At the DFT (LDA) level, a neutral Ti monovacancy in GeO$_{4}$Ti (Cmmm, orthorhombic) (24-atom simulation cell) (remark: doubtful: the moment doesn't fit the electron count, so bands are partly filled on this k-mesh) shows a calculated largest gap near E$_{F}$ of 2.209 eV and a calculated energy separation between the highest filled and lowest empty states of 0.000 eV.